We ran rev-vdW-DF2 on an ordered monolayer of the thiol C4H10S (R-SH → RS* + ½ H2, R = butyl) on bare Co(0001) substrate (surface density 4.76 molecules per nm², 1 in each cell) (remark: not checked against measurements; uncertain by about 0.2 μB) and found that its adsorbate-induced shift in the spin moment of the FM slab is -0.6 μB per molecule.